Simulation summary

## InGaSb2 in P4/nmm
DFT (r2SCAN) results
lattice constant a: 5.736 Å
lattice constant c: 6.391 Å
density: 6.760 g/cm³
mean distance to the nearest neighbour: 2.914 Å
mean distance from Sb to its 5 nearest neighbours: 2.941 Å

## Ge1 Hf3 O8 in P-43m
HSE06+BSE results
binding energy of the lowest direct exciton: 0.611 eV
energy of the lowest bright exciton: 5.545 eV
refractive index at 589 nm with excitons: 2.240

## As3 Ba4 Bi1 O10 in P1, using the Ba4BiSb3O10 cell parameters
hybrid DFT (HSE06) results
calculated smallest direct gap: 3.556 eV

## Ca2 Cu1 Zn6 in P-3m1
SOGGA results
remark: doubtful
density of states within about 0.2 eV of the Fermi level: 0.401 states/eV per atom

## Ga5AlN6 in C222
DFT (PBEsol) results
formation energy: -0.73 eV per atom

## C1 Cd1 Hf2 in R3m
DFT (r2SCAN) results
density: 11.36 g/cm³
mean distance to the nearest neighbour: 2.482 Å
lattice constant a: 3.276 Å
lattice constant c: 22.70 Å
mean distance from the Cd site to its 13 nearest neighbours: 3.270 Å

## As1 Au1 P1 in P3m1
rMS-RPBEl results
remark: doubtful
mean Fermi velocity: 10.00 10⁵ m/s

## copper aluminium disulphide (CuAlS2) in P63/mmc, [11-20] axis strained uniaxially by +1.2%
vdW-DF-C09 results
energy relative to the unstrained cell: 0.830 meV/atom
uniaxial stress, positive in tension: 1.196 GPa

## Bi4 Cl1 I3 Se4 in Cm
PET-OMat-S+D3(BJ) (machine-learned potential) results
remark: without LO-TO splitting
highest zone-center phonon: 187 cm⁻¹

## Co1 Mo1 Ru4 in R3, +1.6% equibiaxial strain in (0001)
PET-OMat-S (machine-learned potential) results
remark: without LO-TO splitting
highest zone-center phonon: 230 cm⁻¹

## Ba2 O6 Os1 in P-3m1
DFT (PBEsol) results
formation energy: -2.03 eV per atom

## Cd1 O2 Zn1 in P3m1
DFT (PBEsol) results
volume: 13.8 Å³ per atom

## barium zinc oxide (BaZnO2) in P3121, -3.6% strain along [0001], no Poisson relaxation
DD-r2SCANH results
calculated smallest direct gap: 5.266 eV

## B1 Ca3 N3 in P4/mmm
DFT (PBEsol) results
remark: without LO-TO splitting
highest zone-center phonon: 1695 cm⁻¹

## BaRuCoAs2 in I-4m2
DFT-LDA results
formation energy: -0.68 eV per atom

## Ag2 Au1 Pt1 in P4mm
r2SCAN+SOC results
density of states within about 0.2 eV of the Fermi level: 0.407 states/eV per atom
mean Fermi velocity: 7.910 10⁵ m/s

## InAlS2 in C2/c
hybrid DFT (HSE06) results
lowest optical phonon at the zone centre (negative if imaginary): 36.66 cm⁻¹

## Al2 Ge1 Te1 in I-42d, +2.25% shear, axes [100] and [001]
DFT (r2SCAN) results
mean distance to the nearest neighbour: 2.518 Å
shortest distance from Al to its first shell of neighbours: 2.443 Å
longest distance from Al to its first shell of neighbours: 2.761 Å

## Zn5 Zr1 in P2/m
r2SCAN+SOC results
density of states within about 0.4 eV of the Fermi level: 0.363 states/eV per atom

## Ag1 Cu2 Zn3 in P4/mmm
PET-OMAD-S (machine-learned potential) results
remark: without LO-TO splitting
highest zone-center phonon: 205 cm⁻¹

## Ni7 Pt1 in Fm-3m
DFT (PBEsol) results
density of states within about 0.2 eV of the Fermi level: 1.585 states/eV per atom
spin polarisation near the Fermi level: -75.79 %
largest spin moment on one atom: 0.774 μB

## Ti8PbGe3 in Imm2, at 5 GPa
DFT-LDA results
density of states within about 0.4 eV of the Fermi level: 0.841 states/eV per atom

## orpiment (arsenious sulfide)
BEEF-vdW results
remark: doubtful: it relaxed to a cell whose proportions differ from the given one's by over 8%
calculated band gap: 2.20 eV
experiment: band gap = 2.5 eV (monoclinic)

## Ga2 In1 N4 Y1 in I-4
PET-OMat-S (machine-learned potential) results
volume: 14.3 Å³ per atom

## B2 calcium monotelluride, at p = 1.5 GPa
RPA@r2SCAN results
enthalpy relative to the NiAs type structure: 294.2 meV/atom

## Cu1 Ir1 Nb1 Ru1 in Pmmm
SevenNet-l3i5 (machine-learned potential) results
remark: doubtful: it relaxed to a cell whose proportions differ from the given one's by over 8%
volume: 14.7 Å³ per atom

## zirconium disulphide (ZrS2) in P63mc, [11-20] axis strained uniaxially by +1%
PET-OMat-S+D3(BJ) (machine-learned potential) results
volume: 22.2 Å³ per atom

## Mg1 Rh3 Ti2 in P4/mmm
r2SCAN+rVV10 results
density of states within about 0.2 eV of the Fermi level: 0.680 states/eV per atom

## caesium hexabromoniobate(V) (CsNbBr6) in R-3m
DFT (r2SCAN) results
formation energy: -1.44 eV per atom

## SrSnSeO6 in P312
hybrid DFT (HSE06) results
calculated smallest direct gap: 4.465 eV
shear modulus (Hill average): 51.69 GPa
Young's modulus (Hill average): 133.5 GPa
elastic constant C11: 247.8 GPa
elastic constant C12: 116.8 GPa
elastic constant C13: 50.92 GPa

## Mg2Pb3S3Se2 in R-3m
DFT-LDA results
electron effective mass: 0.27 electron masses

## Cs1 Rb1 Te1 in P42/mmc
rSCAN results
hole mass (harmonic mean over directions): 1.992 m_e
energy relative to the P4/nmm structure: 9.32 meV/atom